{"compound": "Zn2Sn2PAs3", "space_group": "C2", "method": "r2SCAN+D3(BJ)", "V/N [A^3/atom]": 24.2}
{"compound": "orthorhombic lead cadmium sulfide (Pb2CdS3)", "space_group": "No. 63", "method": "r2SCAN", "V/N [A^3/atom]": 24.7}
{"compound": "tetragonal magnesium manganese oxide (MgMnO2)", "space_group": "No. 123", "method": "HSE12s", "remark": "not the ground state", "V/N [A^3/atom]": 10.1}
{"compound": "MgYAu2", "space_group": "P4/mmm", "method": "SCAN", "V/N [A^3/atom]": 19.7}
{"compound": "PdAgN2", "space_group": "P63/mmc", "method": "LDA", "V/N [A^3/atom]": 12.0}
{"compound": "tetragonal Tl4SbAsBi2", "space_group": "No. 82", "method": "r2SCAN", "V/N [A^3/atom]": 37.4}
{"compound": "hexagonal phosphorus pentafluoride (PF5)", "space_group": "No. 194", "system": "P = 1.5 GPa", "method": "vdW-DF2", "V/N [A^3/atom]": 11.9}
{"compound": "tetragonal BSi2As", "space_group": "No. 122", "system": "biaxial ε∥ = -0.75%, (001) plane", "method": "SOGGA", "V/N [A^3/atom]": 15.9}